Calculations on W/Ta(110) (single adatom, 1.5% biaxial compression) with transition-state theory on RPBE with r2SCAN+rVV10's prefactor (remark: not checked against measurements) yield a rate constant k_hop(25 °C) per path, easiest direction of 1.7 s⁻¹, a rate constant k_hop(100 °C) per path, easiest direction of 460 s⁻¹, a rate constant k_hop(250 °C) per path, easiest direction of 270000 s⁻¹ and a rate constant k_hop(400 °C) per path, easiest direction of 9.4e+06 s⁻¹.

With transition-state theory on PBEsol with r2SCAN+rVV10's prefactor, we obtain for Cl/Cu(100) (single adatom) (remark: the same calculation in r2SCAN+rVV10 missed its lab check on barriers; only a scale, as the barrier is under 3 kT) a rate constant k_hop(250 °C) per path, easiest direction of 6.5e+10 s⁻¹ and a rate constant k_hop(400 °C) per path, easiest direction of 1.3e+11 s⁻¹.

Calculations on Fe/Ni(111) (single adatom) with transition-state theory on RPBE (remark: the same calculation in r2SCAN+rVV10 missed its lab check on barriers) yield a rate constant k_hop(25 °C) per path, easiest direction of 7.1e+10 s⁻¹.

Calculations on Cl/Mo(110) (single adatom) with transition-state theory on PBEsol with r2SCAN+rVV10's prefactor (remark: the same calculation in r2SCAN+rVV10 missed its lab check on barriers) yield a rate constant k_hop(25 °C) per path, easiest direction of 5.2e+08 s⁻¹, a rate constant k_hop(100 °C) per path, easiest direction of 3.1e+09 s⁻¹, a rate constant k_hop(250 °C) per path, easiest direction of 2.4e+10 s⁻¹ and a rate constant k_hop(400 °C) per path, easiest direction of 7.4e+10 s⁻¹.

Calculations on a single Au adatom on clean NiSi(010) (Pnma setting with b as the shortest axis) with transition-state theory on RPBE with r2SCAN+rVV10's prefactor (remark: the same calculation in r2SCAN+rVV10 missed its lab check on barriers; the thin slab distorts; the surface is metastable, as it has a lower form; only a scale, as the barrier is under 3 kT) yield a rate constant k_hop(250 °C) per path, easiest direction of 1.4e+11 s⁻¹ and a rate constant k_hop(400 °C) per path, easiest direction of 2.5e+11 s⁻¹.

With transition-state theory on RPBE, we obtain for an isolated Cu adatom on Co(0001) whose top layer contains Ru at a fraction of 1/4 (remark: not checked against measurements; the added element's arrangement is assumed; only a scale, as the barrier is under 3 kT) a rate constant k_hop(250 °C) per path, easiest direction of 8.6e+10 s⁻¹ and a rate constant k_hop(400 °C) per path, easiest direction of 1.6e+11 s⁻¹.

Calculations on a single Ru adatom on Ru(0001) under 1.5% of biaxial tension with transition-state theory on r2SCAN+rVV10 (remark: not checked against measurements) yield a rate constant k_hop(25 °C) per path, easiest direction of 4200 s⁻¹, a rate constant k_hop(100 °C) per path, easiest direction of 270000 s⁻¹, a rate constant k_hop(250 °C) per path, easiest direction of 3e+07 s⁻¹ and a rate constant k_hop(400 °C) per path, easiest direction of 4.1e+08 s⁻¹.

With transition-state theory on r2SCAN+rVV10, we obtain for Ir/W(100) (single adatom) (remark: this method missed its lab check on barriers; the slab's magnetism may be an artefact) a rate constant k_hop(25 °C) per path, easiest direction of 4.9e-12 s⁻¹, a rate constant k_hop(100 °C) per path, easiest direction of 2.7e-07 s⁻¹, a rate constant k_hop(250 °C) per path, easiest direction of 0.069 s⁻¹ and a rate constant k_hop(400 °C) per path, easiest direction of 68 s⁻¹.

Calculations on an isolated Ir adatom on a monolayer of Ru grown pseudomorphically on Ir(111) with transition-state theory on RPBE with r2SCAN+rVV10's prefactor (remark: not checked against measurements; the added element's arrangement is assumed) yield a rate constant k_hop(25 °C) per path, easiest direction of 4000 s⁻¹, a rate constant k_hop(100 °C) per path, easiest direction of 240000 s⁻¹, a rate constant k_hop(250 °C) per path, easiest direction of 2.5e+07 s⁻¹ and a rate constant k_hop(400 °C) per path, easiest direction of 3.2e+08 s⁻¹.

Calculations on a single Nb adatom on bare TiN(111), ending in Ti with transition-state theory on rev-vdW-DF2 (remark: the same calculation in r2SCAN+rVV10 missed its lab check on barriers; the program warned about an electronic state) yield a rate constant k_hop(25 °C) per path, easiest direction of 1.2e+09 s⁻¹, a rate constant k_hop(100 °C) per path, easiest direction of 5.6e+09 s⁻¹, a rate constant k_hop(250 °C) per path, easiest direction of 3.2e+10 s⁻¹ and a rate constant k_hop(400 °C) per path, easiest direction of 8.3e+10 s⁻¹.

Calculations on one Ru atom adsorbed on the Ti(0001) slab with an applied equibiaxial tensile strain of 3% with transition-state theory on r2SCAN+rVV10 with PBEsol's prefactor (remark: not checked against measurements) yield a rate constant k_hop(25 °C) per path, easiest direction of 1.3e+09 s⁻¹, a rate constant k_hop(100 °C) per path, easiest direction of 5.9e+09 s⁻¹, a rate constant k_hop(250 °C) per path, easiest direction of 3.3e+10 s⁻¹ and a rate constant k_hop(400 °C) per path, easiest direction of 8.7e+10 s⁻¹.

Calculations on an individual Au adatom on monolayer graphene with transition-state theory on PBEsol with r2SCAN+rVV10's prefactor (remark: the same calculation in r2SCAN+rVV10 missed its lab check on barriers; only a scale, as the barrier is under 3 kT) yield a rate constant k_hop(25 °C) per path, easiest direction of 1.4e+11 s⁻¹, a rate constant k_hop(100 °C) per path, easiest direction of 1.9e+11 s⁻¹, a rate constant k_hop(250 °C) per path, easiest direction of 2.6e+11 s⁻¹ and a rate constant k_hop(400 °C) per path, easiest direction of 3.2e+11 s⁻¹.

With transition-state theory on r2SCAN+rVV10 with PBEsol's prefactor, we obtain for Rh adatom on Rh(111), ε_biax = +1.5% (remark: not checked against measurements; functionals disagree on its spin; the slab's magnetism may be an artefact) a rate constant k_hop(25 °C) per path, easiest direction of 2.3e+09 s⁻¹, a rate constant k_hop(100 °C) per path, easiest direction of 9.6e+09 s⁻¹, a rate constant k_hop(250 °C) per path, easiest direction of 4.8e+10 s⁻¹ and a rate constant k_hop(400 °C) per path, easiest direction of 1.2e+11 s⁻¹.

With transition-state theory on RPBE with r2SCAN+rVV10's prefactor, we obtain for Gd/Ag(111) (single adatom) (remark: the same calculation in r2SCAN+rVV10 missed its lab check on barriers; only a scale, as the barrier is under 3 kT) a rate constant k_hop(25 °C) per path, easiest direction of 7.8e+11 s⁻¹, a rate constant k_hop(100 °C) per path, easiest direction of 8.4e+11 s⁻¹, a rate constant k_hop(250 °C) per path, easiest direction of 9.1e+11 s⁻¹ and a rate constant k_hop(400 °C) per path, easiest direction of 9.5e+11 s⁻¹.

Calculations on an individual Ag adatom on the bare Ta-terminated (0001) face of θ-phase TaN with transition-state theory on rev-vdW-DF2 (remark: the same calculation in r2SCAN+rVV10 missed its lab check on barriers; only a scale, as the barrier is under 3 kT) yield a rate constant k_hop(400 °C) per path, easiest direction of 1.1e+11 s⁻¹.

With transition-state theory on PBEsol with r2SCAN+rVV10's prefactor, we obtain for a single H adatom on 1L-WSe2 (remark: the same calculation in r2SCAN+rVV10 missed its lab check on barriers) a rate constant k_hop(25 °C) per path, easiest direction of 6.7e-08 s⁻¹, a rate constant k_hop(100 °C) per path, easiest direction of 0.00085 s⁻¹, a rate constant k_hop(250 °C) per path, easiest direction of 43 s⁻¹ and a rate constant k_hop(400 °C) per path, easiest direction of 18000 s⁻¹.